DFT results

According to MACE-MPA-0+D3(BJ) (machine-learned potential), YGaAl2N4 (yttrium gallium aluminum nitride) (space group Pmm2) (+3.6% uniaxial deformation along [010]) has a lowest optical-branch frequency at the BZ center (negative for an imaginary mode) of 111.4 cm^-1.

At the r²SCAN level, TaHfSi2C4 (space group P3m1) shows a lowest optical-branch frequency at the BZ center (negative for an imaginary mode) of 56.86 cm^-1.

According to N12, AuIrO2 (gold iridium oxide) (space group P63/mmc) has a lowest optical-branch frequency at the BZ center (negative for an imaginary mode) of 47.89 cm^-1.

At the r²SCAN level, TiRu2Ge (space group Fm-3m) (+3.6% shear strain between [110] and [001]) shows a lowest optical-branch frequency at the BZ center (negative for an imaginary mode) of 189.6 cm^-1.

According to PBEsol, TaVPd10 intermetallic (space group C2/m) has a lowest optical-branch frequency at the BZ center (negative for an imaginary mode) of 77.94 cm^-1.

At the PET-OMat-S (machine-learned potential) level, LaRh3Al2 intermetallic (space group P6/mmm) shows a lowest optical-branch frequency at the BZ center (negative for an imaginary mode) of 24.73 cm^-1.

At the HSE06 level, HfPtNiCu intermetallic (space group F-43m) shows a lowest optical-branch frequency at the BZ center (negative for an imaginary mode) of 121.2 cm^-1.

At the PBEsol level, Ge6STe5 (space group P-3m1) shows a lowest optical-branch frequency at the BZ center (negative for an imaginary mode) of -105.0 cm^-1.

According to PET-MAD-S 1.6 (machine-learned potential), Na2PbSnCl6 (sodium lead tin chloride) (space group R3) has a lowest optical-branch frequency at the BZ center (negative for an imaginary mode) of 51.68 cm^-1.

According to HSE06, Hf2ZnN (hafnium zinc nitride) (space group R-3m) has a lowest optical-branch frequency at the BZ center (negative for an imaginary mode) of 117.1 cm^-1.

According to AM05, ordered AlP0.25As0.75 (space group Pmm2) has a lowest optical-branch frequency at the BZ center (negative for an imaginary mode) of 85.80 cm^-1.

According to PET-OMat-S (machine-learned potential), Ge5S4Te (space group R-3m) has a lowest optical-branch frequency at the BZ center (negative for an imaginary mode) of -129.1 cm^-1.